Task: estimate the DFT-r2SCAN result for monoclinic AlHS2 [P2_1].
Answer: formation energy -0.8 eV per atom

Task: estimate the DFT-HSE06 result for KNaBe2F6 [Cm].
Answer: calculated band gap 9.0 eV

Q: What does r2SCAN+rVV10 give for cubic MgGaCl3 [Pm-3m]?
A: The volume is 24 Å³ per atom.

Q: What does r2SCAN+rVV10 give for triclinic ZrTaTe6 [P-1]?
A: The volume is 28 Å³ per atom.

Q: What does r2SCAN+rVV10 give for trigonal SrMn2Sb2 [P-3m1]?
A: The net magnetic moment is 0.0 μB per atom.

Q: What does DFT-r2SCAN give for rhombohedral MgCdBr4 [R-3m]?
A: The hole mass in the heaviest direction is 18.87 mₑ, the holes' distance to the next band at their edge is 0.00 eV, the electrons' least distance to the next band, among the states near their edge is 1.56 eV, the holes' least distance to the next band, among the states near their edge is 0.00 eV and the mean hole mass within the layers in r2SCAN is 2.47 mₑ.

Q: What does r2SCAN+rVV10 give for monoclinic Pb2SnBr6 [C2/m]?
A: The volume is 32 Å³ per atom.

Q: What does DFT-r2SCAN give for hexagonal Au3NbTe4 [P6_3/mmc]?
A: The net magnetic moment is 0.0 μB per atom.

In experiments on TiO2 (P42/mnm), the formation enthalpy is -3.25 eV/atom (rutile, 298 K).
Task: estimate the DFT-r2SCAN result for rutile TiO2 [P4_2/mnm].
Answer: formation energy -3.3 eV per atom

Q: What does r2SCAN+rVV10 give for tetragonal Cs2CaH4 [I4/mmm]?
A: The density is 3.24 g/cm³, the energy above competing phases is -3 meV/atom and the cohesive energy is 2.35 eV/atom.

Task: estimate the r2SCAN+rVV10 result for Zn(SeCN)2 [I-4].
Answer: formation energy 0.1 eV per atom

Q: What does DFT-r2SCAN give for Ra2ZnTeO6 [Fm-3m]?
A: The electronic permittivity is 4.49, the lowest optical vibration at Γ is 104 cm⁻¹, the highest vibration at Γ, with the longitudinal shift is 657 cm⁻¹ and the mean frequency of the polar vibrations is 149 cm⁻¹.

Task: estimate the r2SCAN, harmonic result for tetragonal Hf2CoCuSn2 [P-4m2] (element: Sn).
Answer: root-mean-square displacement of Sn along one axis at 298 K by r2SCAN 0.065 Å

Task: estimate the DFT-r2SCAN result for trigonal Na3Sb(AsF6)2F6 [P-3].
Answer: volume 14 Å³ per atom

Task: estimate the DFT-r2SCAN result for orthorhombic KSb3O4Br2 [Amm2].
Answer: net magnetic moment 0.0 μB per atom

Q: What does DFT-HSE06 give for monoclinic NaZrO(PO4) [C2/c]?
A: The calculated least direct gap is 5.90 eV.